{"compound": "hexagonal EuNi₂Ga", "space_group": "P6₃/mmc", "method": "GGA-PBEsol", "average volume per atom [Å3/atom]": 17.4}
{"compound": "rhombohedral MgSnC₂N₄", "space_group": "R3̄m", "method": "WC", "average volume per atom [Å3/atom]": 13.4}
{"compound": "orthorhombic CoRh", "space_group": "Pnma", "method": "GGA-PBEsol", "average volume per atom [Å3/atom]": 12.1}
{"compound": "hexagonal lithium monoboride", "space_group": "P6₃/mmc", "method": "r²SCAN", "average volume per atom [Å3/atom]": 10.8}
{"compound": "rhombohedral TiSHCl", "space_group": "R3m", "method": "r²SCAN+D3(BJ)", "average volume per atom [Å3/atom]": 14.5}
{"compound": "monoclinic Pt₂BiSbAs₂", "space_group": "P2₁", "method": "optPBE-vdW", "average volume per atom [Å3/atom]": 22.1}
{"compound": "triclinic LuSeO₃F", "space_group": "P1̄", "method": "HSE", "remark": "doubtful", "average volume per atom [Å3/atom]": 16.3}
{"compound": "tetragonal SmTi₂AlN", "space_group": "P4/mmm", "system": "at 4.5 GPa", "method": "GGA-PBEsol", "average volume per atom [Å3/atom]": 15.8}